At the ωB97M-V without VV10//ωB97X-D3(BJ) level, gaseous VCl3(NHtBu) (name: (tert-butylamido)trichlorovanadium) (remark: not checked against measurements) shows an isotropic static electronic polarizability of 21.0 Å^3.
At the LDA level, CuInP<sub>2</sub>Se<sub>6</sub> (monolayer, CuInP<sub>2</sub>S<sub>6</sub>-type) (-2% in-plane biaxial strain, coherent polarization reversal, lattice parameters held fixed) (remark: not checked against measurements) shows an energy barrier for polarization switching of 13.37 meV per 10-atom cell.
According to harmonic transition-state theory on RPBE//rev-vdW-DF2, dissociation of adsorbed Mo(C<sub>6</sub>H<sub>6</sub>)<sub>2</sub> into adsorbed Mo(C<sub>6</sub>H<sub>6</sub>) and C<sub>6</sub>H<sub>6</sub> on the Si-terminated (112) surface of tetragonal MoSi<sub>2</sub> carrying 19.4 Mo atoms per nm² (lateral cell area: 1.65 nm²) (remark: the surface itself rearranges; an adsorbed state may be short-lived; the barrier may be far too high, as the path may not begin at the reactant's lowest pose; only an estimate, as no saddle converged; may be too fast, as any rise to the separated fragments isn't counted) has a base-10 logarithm of the forward reaction rate constant in s⁻¹ at 200 °C of -6.4, a base-10 logarithm of the forward reaction rate constant in s⁻¹ at 300 °C of -3.1 and a base-10 logarithm of the forward reaction rate constant in s⁻¹ at 400 °C of -0.7.
According to RPBE//rev-vdW-DF2, SiH<sub>2</sub>Cl<sub>2</sub>* dissociation to SiHCl<sub>2</sub>* + H* on the (111) face of Si-terminated CoSi<sub>2</sub> carrying 0.7 diisopropyl-diazabutadiene per nm² (1.49 nm² cell, iPr-dad: 1,4-diisopropyl-1,4-diazabutadiene) (remark: the saddle is mainly another motion than the bond's breaking; the reactant is unbound in this method, so this means little) has an activation energy from the adsorbed reactant of 0.46 eV.
At the HSE06 level, the Y<sub>Al</sub>-Ti<sub>Al</sub> associate in AlN (charge 0, spin 1/2, about Cs symmetry, nucleus: Al with 4 N at 1.88 to 1.92 Å, 2.99 Å from the atom with the most spin) (remark: the isotropic part lacks core polarization) shows an isotropic ²⁷Al HFCC of 20.9 MHz and a b(²⁷Al) = (A<sub>∥</sub> − A<sub>iso</sub>)/2 of 0.83 MHz.
According to HSE06 on r²SCAN+rVV10 geometries, single-layer AlInSSe<sub>2</sub> with the α-In<sub>2</sub>Se<sub>3</sub> structure, layer sequence Se–Al–S–In–Se from the bottom (polar form: fourfold metal down, structure: reversed, fourfold metal up, lattice of the polar form) (remark: not checked against measurements) has a calculated band gap of 2.31 eV.
At the DD-PBE0 on HSE06 geometries level, interstitial Ir in β-Si3N4 (P63/m) (charge 0, spin 1/2, about C1 symmetry, nucleus: Si with 4 N at 1.74 to 1.82 Å and 1 Ir at 2.34 Å, 2.34 Å from the atom with the most spin) (remark: the isotropic part lacks core polarization) shows a Fermi-contact hyperfine coupling a for silicon-29 of 12.1 MHz and an anisotropic part b of the silicon-29 hyperfine interaction (where A∥ = a + 2b) of -0.59 MHz.
At the r²SCAN+rVV10 level, HfO<sub>2</sub> + 6.25 at.% Y + 6.25 at.% Ta (cation basis), orthorhombic Pbca, antipolar (Hf<sub>28</sub>Y<sub>2</sub>Ta<sub>2</sub>O<sub>64</sub> SQS supercell, one configuration, matched to the polar phase's (001) plane at -2% biaxial strain, own lowest-energy orientation) shows an average Bader charge of Y of 2.25 e, an average Bader charge of Hf of 2.73 e, an average Bader charge of Ta of 3.04 e and an average Bader charge of O of -1.36 e.